[PET-OMAD-S (machine-learned potential)] GaIn2Te3 in P-3m1, no. 164: Voigt–Reuss–Hill shear modulus = 18.69 GPa, modulus of elasticity (Hill average) = 49.49 GPa, elastic stiffness c11 = 70.35 GPa, elastic stiffness c12 = 32.58 GPa, elastic stiffness c13 = 36.61 GPa, elastic stiffness c33 = 68.83 GPa
[PBE0@PBE] BiSbTe3, nanosheet, strained -1% along both in-plane axes: calculated smallest direct gap = 1.985 eV
[Stillinger-Weber (force field)] Cd4HgZnS6 in Cm: atomic volume = 24 A^3/atom
[GGA-PBE] GdScO3 in Pnma, -1% biaxial strain in the (001) plane: first-shell Sc bond distance (max.) = 2.123 Å, strain component in the direction normal to (001) = 0.812 %
[MACE-MPA-0 (machine-learned potential)] BaCrSb2 in I4/mmm, +1.2% uniaxial strain along [100]: atomic volume = 31 A^3/atom
[PET-OMAD-S (machine-learned potential)] InScYN3 in P3m1, no. 156 (remark: without LO-TO splitting): top zone-centre optical mode = 599 cm^-1
[r2SCAN+rVV10] SnHf2GeO8 in Immm, no. 71, -2.4% (001) biaxial strain, out-of-plane dimension fixed: electron effective mass = 0.41 m₀
[GGA-PBEsol] NiLiO2 in P4/mmm, no. 123, in the unit cell of LiTiO2: transverse acoustic velocity v_T in polycrystalline form = 3.932 km/s, elastic-constant Debye temperature T_D = 636.4 K
[PBE+rVV10L] simple cubic Bi: elastic stiffness c44 = 4.53 GPa, Poisson's ratio from the Hill-averaged bulk and shear moduli = 0.348; vs measured: Bi (R-3m): Poisson's ratio = 0.333 (polycrystal)
[GGA-PBEsol] zincblende ZnS: calculated smallest direct gap = 1.875 eV; vs measured: band gap = 3.7 eV (sphalerite, 0 K)
[SevenNet-l3i5 (machine-learned potential)] Na2Te in Pnma, no. 62: ΔE relative to P63/mmc = -43.62 meV atom⁻¹
[GGA-PBEsol] Nb2O5 in Pmm2, no. 25, +0.5% (010) biaxial strain: hole effective mass (harmonic mean over directions) = 1.876 m₀, E_strained − E_unstrained = 0.763 meV atom⁻¹, mean biaxial stress (tension positive) = 2.367 GPa
[GGA-PBE] hcp Ni in P63/mmc, no. 194: total magnetic moment per atom = 0.6 Bohr magnetons per atom; vs measured: Ni (Fm-3m): saturation moment per atom = 0.6 μB (bulk value)
[PW91] Ti2VC2Si in P63mc (remark: doubtful: it includes the strain energy of another functional's geometry): enthalpy of formation = -0.8 eV atom⁻¹
[GGA-PBEsol] Ga2PtLi in Fm-3m, no. 225: a-axis length = 6.105 Å, ρ = 9.969 g cm⁻³, average nearest-neighbour interatomic distance = 2.643 Å; vs measured: a = 6.055 Å (filled CaF2 type)
[GGA-PBEsol] cuprite Cu2O, +2.4% (111) biaxial strain: a-axis length = 4.254 Å, ρ = 6.191 g cm⁻³, average nearest-neighbour interatomic distance = 1.842 Å, shortest center-to-vertex distance in the O coordination polyhedron = 1.839 Å, first-shell O bond distance (max.) = 1.846 Å, strain component in the direction normal to (111) = -4.561 %; vs measured: unstrained Cu2O (Pn-3m): density = 6 g/cm³ (293 to 298 K); unstrained Cu2O (cubic, Pn-3m): a = 4.26 Å
[SevenNet-0 (machine-learned potential)] NiCoFe2 in Pmm2, no. 25, shear strain of +2.4% between the [001] and [010] directions: E_strained − E_unstrained = 0.428 meV atom⁻¹, τ_shear = 0.503 GPa
[r2SCAN meta-GGA] Ti3ZrSi3Ge in Pm, no. 6: a-axis length = 5.113 Å, b lattice parameter = 3.699 Å, unit-cell edge length c = 6.697 Å, ρ = 5.135 g cm⁻³, average nearest-neighbour interatomic distance = 2.531 Å, angle between the a and c axes of the conventional cell = 90.64 degrees
[DFT-LDA] MoNbS4 in P-6m2, no. 187 (remark: doubtful: it includes the strain energy of another functional's geometry): enthalpy of formation = -1.1 eV atom⁻¹
[DFT-LDA] MoWSe2Te2 in P3m1, no. 156: calculated band gap E_g = 0.4 eV
[GGA-PBEsol] HgMg2SeTe2 in I-4m2, no. 119: atomic volume = 31 A^3/atom
[PBE+D3(BJ)] wurtzite ZnTe in P63mc, no. 186, +0.8% (0001) biaxial strain: E_strained − E_unstrained = 0.918 meV atom⁻¹, mean biaxial stress (tension positive) = 0.830 GPa
[GGA-PBE] dhcp Co in P63/mmc, no. 194: total magnetic moment per atom = 1.6 Bohr magnetons per atom; vs measured: Co (phase not stated): saturation moment per atom = 1.72 μB (saturation moment)
[GGA-PBE] Mg2AsBr in R-3m, no. 166, -0.5% (10-10) biaxial strain: unit-cell edge length c = 19.63 Å, ρ = 3.636 g cm⁻³, average nearest-neighbour interatomic distance = 2.750 Å, shortest center-to-vertex distance in the As coordination polyhedron = 2.644 Å, first-shell As bond distance (max.) = 2.648 Å, strain component in the direction normal to (10-10) = 0.537 %